DFT results

We ran PBEsol on rescaled r2SCAN geometries on a free-standing 0.56 nm thick (111) film of PtAl (No. 198) (8 atomic layers, unlike faces with the top one Pt-terminated and cut 0.87 Å above the next Al layer) (remark: this method missed its lab check on elements' work functions) and found that its (Φ_top + Φ_bottom)/2 is 4.78 eV.

When the complex formed by an interstitial F atom and Zn on a lattice site in elemental silicon-I (charge +1, spin 1, about Cs symmetry, nucleus: F with 1 Si at 1.64 Å and 1 Zn at 2.09 Å, part of the defect, 3.1 Å from the atom with the most spin) is calculated with HSE06 (remark: the ground state is unsure; not fully relaxed; sensitive to the k-mesh), the local spin population from Voronoi analysis is 0.030 electrons and the local p-channel spin population (PAW-sphere projection) is 0.009 electrons.

We ran r2SCAN+rVV10 on the reaction O-H* + Zr(NMe2)4 → O-Zr(NMe2)3* + HNMe2 (first ligand exchange) on hydroxylated β-Ga2O3(010) with 5.8 terminal and 5.8 bridging OH/nm² (1.37 nm² cell) (remark: this method missed its lab check on barriers; a barrierless path may exist; other bonds change too) and found that its activation energy from the start of the reaction path is 0.18 eV, its apparent activation energy (TS relative to the separated reactants) is -1.77 eV, its backward barrier from the adsorbed products is 0.91 eV and its max(Ej − Ei) over all states i and later states j of the reaction path, including the desorbed state is 0.97 eV.

When an O atom (neighbours Ga at 1.90 Å (which has 5 O), In at 2.10 Å (6 O), In at 2.13 Å (5 O), Ga at 2.24 Å (5 O); 3.43 Å from the defect) at an O vacancy holding one H (charge +1; as H on metal; the missing O was bonded to 1 In and 2 Ga; nearest metals Ga at 1.8 Å, In at 2.0 Å, Ga at 2.7 Å, Ga at 3.0 Å and In at 3.2 Å) in amorphous In-Ga oxide (In:Ga = 1:1) is calculated with HSE06 on r2SCAN geometries (remark: such values missed their lab check; a learned potential made the glass), the ¹⁷O C_Q is 2.81 MHz and the electric field gradient asymmetry parameter is 0.71.

When Al(N(CH3)2)2(ad) + Ti(CH3)Cl3(ad) → Al(N(CH3)2)2Cl(ad) + Ti(CH3)Cl2(ad) on γ-TiAl(110) (Al-terminated) is calculated with harmonic transition-state theory on r2SCAN+rVV10//rev-vdW-DF2 (remark: the same calculation in rev-vdW-DF2 missed its lab check on barriers; the energy of spin polarization is rev-vdW-DF2's; close to its periodic image, so may depend on the cell's size; the slab's lower magnetic state isn't used), the log10 of the site-normalized backward rate constant in s⁻¹ at unit coverages, 300 °C is 9.4.

When an extra Zn atom in amorphous SiO2 of low density (mean over cells' lowest sites) is calculated with r2SCAN (remark: not checked against measurements; the glass is a bond-switching model), the (2+/0) charge transition level above the VBM is 2.29 eV.

When N-doped Si (Fd-3m, 3.12 at.% substitutional N, 1.5×10²¹ cm⁻³) (periodic array of neutral dopants, at the undoped r2SCAN lattice, site symmetry 3m, no spin-orbit coupling) is calculated with r2SCAN (remark: not checked against measurements; another form is close in energy, and other methods may prefer it), the theoretical average majority-spin in-gap impurity band energy relative to the VBM is 0.10 eV, the theoretical minimum energy E_min of the impurity-derived majority-spin gap states (vs. VBM) is -0.09 eV, the theoretical top of the majority-spin in-gap impurity band relative to the VBM is 0.23 eV, the fractional occupation of the majority-spin impurity band in the band gap is 100 %, the fraction of the majority-spin in-gap impurity band localized on N is 13 % and the projection of the spin-up (majority) in-gap impurity band onto the atoms adjacent to N is 37 %.

We ran HISS on an O vacancy with added N near the interface of amorphous HfO2 on amorphous InGaZn4O7 (0.2 Å into the amorphous HfO2 from interface 1) (remark: one site in one model; includes a wider rearrangement of the stack; not checked against measurements) and found that its Eb(N) at constant q = +1 (vs. free N atom, Eb > 0 means bound) is 3.69 eV.

We ran harmonic transition-state theory on RPBE//rev-vdW-DF2 on CH4(ads) → CH3(ads) + H(ads) on the Mo(111) surface (remark: the reactant is unbound in this method, so this means little) and found that its log10 kf(200 °C) in s⁻¹ is 4.9, its log10 kf(300 °C) in s⁻¹ is 6.0 and its log10 kf(400 °C) in s⁻¹ is 6.8.

When an O atom (bonded to 3 In at 2.11 to 2.26 Å) in low-density amorphous InGaZnO4 (4.75 g/cm³) (defect-free, quenched sample 1) is calculated with r2SCAN (remark: such values missed their lab check; a learned potential made the glass), the ¹⁷O C_Q is 3.69 MHz and the electric field gradient asymmetry parameter is 0.21.

We ran transition-state theory on optB88-vdW//r2SCAN+rVV10 on MoCl5 adsorbed on a full inhibitor layer of butanethiol (bound by BuSH + OH* → C4H9S* + H2O; 4.1 per nm²) on amorphous WO3 with 4.1 × 10¹⁴ OH/cm² (model of W native oxide) (1.46 nm² cell, gas at 10 Pa) (remark: not checked against measurements; one patch of a glass that a learned potential made; with estimated vibrations) and found that its log10 of the fractional coverage of physisorbed or chemisorbed intact molecules in equilibrium with the gas at 400 °C, not counting reactions is -7.2.

When a single W atom adsorbed on a pseudomorphic Pd single layer on W(110) is calculated with transition-state theory on PBEsol with r2SCAN+rVV10's prefactor (remark: not checked against measurements; the added element's arrangement is assumed), the jump rate per path along the easiest diffusion direction at 25 °C is 0.00015 s⁻¹, the jump rate per path along the easiest diffusion direction at 100 °C is 0.31 s⁻¹, the jump rate per path along the easiest diffusion direction at 250 °C is 2000 s⁻¹ and the jump rate per path along the easiest diffusion direction at 400 °C is 250000 s⁻¹.